Simulation summary

Within r2SCAN+rVV10, PbFCl-type CaBrF in P4/nmm is found to have a ρ_calc of 3.89 g cm⁻³, an energy above the lowest-energy combination of other phases of -42 meV/atom and a cohesive energy of 4.86 eV atom⁻¹.

Within r²SCAN, Bi₃Ni in #62 is found to have a root-mean-square Fermi speed ⟨v_F²⟩^(1/2) of 4.12 10⁵ m/s and an ωp,mid/ωp,min of 1.1.

Within r²SCAN, ordered Ga₀.₅Al₀.₅N in #33 is found to have a net magnetization of 0.00 μB per atom.

IrRhO₄ in #65 was studied in r²SCAN (remark: the magnetic order is undecided), where its maximum on-site magnetic moment equals 0.16 μB, its saturation magnetization equals 0.08 T, its Fermi-level spin polarization magnitude equals 27 % and its energy gain of the FM state over the most stable alternative spin configuration equals 3.1 meV per magnetic atom.

Within an independent-particle absorption spectrum (r2SCAN+D4, shifted to HSE06's gap), GaTeCl in #29 is found to have an ε∞ (IPA) of 5.39, a polarization anisotropy of the absorption onset of 0.23 eV and a computed energy of the absorption threshold above the fundamental gap of 0.14 eV.

Within r²SCAN, Ga₂PdTh in #63 is found to have a lowest plasma frequency ωp along any direction of 2.98 eV, a plasma frequency maximized over polarization directions of 3.19 eV, a root-mean-square Fermi speed ⟨v_F²⟩^(1/2) of 5.40 10⁵ m/s, a bulk resistivity times mean free path, ρ0λ of 29.5 10⁻¹⁶ Ω m², a ρλ figure of merit along the optimum axis of 28.3 10⁻¹⁶ Ω m² and a resistivity × electron MFP, worst axis of 31.3 10⁻¹⁶ Ω m².

Within r2SCAN+rVV10, K₂CN₂ in #12 is found to have a ρ_calc of 2.24 g cm⁻³, an energy above the lowest-energy combination of other phases of -167 meV/atom and a cohesive energy of 4.46 eV atom⁻¹.

Within r2SCAN+rVV10, K₂TeI₆ in #14 is found to have a formation energy per atom of -0.86 eV atom⁻¹.

Within r²SCAN, Ba₄Sb₂O in #107 is found to have a ρ_calc of 5.23 g cm⁻³, an energy above the lowest-energy combination of other phases of -60 meV/atom and a cohesive energy of 4.09 eV atom⁻¹.

RbKSiO3 in P21 was studied in GGA-PBEsol, where its computed band gap Eg equals 3.84 eV.

Li₂BC in #194 was studied in r2SCAN+rVV10, where its ρ_calc equals 1.53 g cm⁻³, its energy above the lowest-energy combination of other phases equals 18 meV/atom, its cohesive energy equals 4.63 eV atom⁻¹ and its density of states at the Fermi level equals 0.14 per eV per atom.

TaNaN₂ in #166 was studied in r²SCAN, where its ρ_calc equals 8.03 g cm⁻³.

AgNaTe₆ in #166 was studied in r2SCAN+rVV10, where its formation energy per atom equals -0.08 eV atom⁻¹.

Cs3Tl4Ca2Cl11 in Imm2 was studied in r²SCAN, where its net magnetization equals 0.00 μB per atom.

Within r²SCAN, Ca2RhH6 in P4mm is found to have a computed minimum direct band gap of 0.64 eV.

MoBiLaO₆ in #54 was studied in r²SCAN, where its formation energy per atom equals -2.45 eV atom⁻¹.

Within vdW-DF-cx, AgAuBr2 in Ibam is found to have a formation energy per atom of -0.18 eV atom⁻¹.

Al₂MgSi₂ in #122 was studied in r²SCAN, where its ρ_calc equals 2.14 g cm⁻³, its energy above the lowest-energy combination of other phases equals 80 meV/atom and its cohesive energy equals 3.63 eV atom⁻¹.

Within r²SCAN, LiBS4 in C2/c is found to have a computed minimum direct band gap of 2.13 eV.

Within r²SCAN, BiAl(BO3)2 in R-3 is found to have a mean atomic volume of 10.2 Å³/atom.

Within r²SCAN, Cd₅PtTh₃ in #189 is found to have a transport spin polarization (negative if minority spins dominate) of 0.0 %, a lowest plasma frequency ωp along any direction of 1.88 eV, a plasma frequency maximized over polarization directions of 2.25 eV, a bulk resistivity times mean free path, ρ0λ of 40.9 10⁻¹⁶ Ω m², a ρλ figure of merit along the optimum axis of 37.6 10⁻¹⁶ Ω m² and a resistivity × electron MFP, worst axis of 42.8 10⁻¹⁶ Ω m².

HfMoSi in Pnma was studied in r²SCAN, where its mean atomic volume equals 16.4 Å³/atom.

TlI₃ in #12 was studied in r²SCAN, where its mean atomic volume equals 44.7 Å³/atom.

PbB₄O₇ in #31 was studied in r²SCAN, where its net magnetization equals 0.00 μB per atom.

Within DD-r2SCANH with spin-orbit coupling, Mg2GaTe2I3 in P3m1 is found to have an Eg^dir − Eg (DD-r2SCANH) of 0.00 eV.

Sn₄Sc in #63 was studied in GGA-PBEsol, where its mean atomic volume equals 24.8 Å³/atom.

Within r2SCAN, for the best-conducting or the mean polarisation, Li₁₅Ge₄ in #220 (remark: above a zero of ε1 at 0.50 eV that is too damped to count) is found to have a lowest plasmon energy for the most conductive or the average polarisation of 12.21 eV.

Na2HgO2 in I4/mmm was studied in r²SCAN, where its ion-clamped dielectric constant (r²SCAN) equals 3.45.

ThNBr in #129 was studied in r2SCAN+rVV10, where its computed band gap Eg equals 2.86 eV.

Within GGA-PBEsol, PbInLi₂ in #123 is found to have a ρ_calc of 6.90 g cm⁻³ and a density of states at the Fermi level of 0.35 per eV per atom.

NiAg₂O₂ in #12 was studied in r²SCAN (remark: the magnetic order is undecided), where its net magnetization equals 0.00 μB per atom.

Within r2SCAN+rVV10, MgCl₂O₄ in #14 is found to have a formation energy per atom of -0.78 eV atom⁻¹.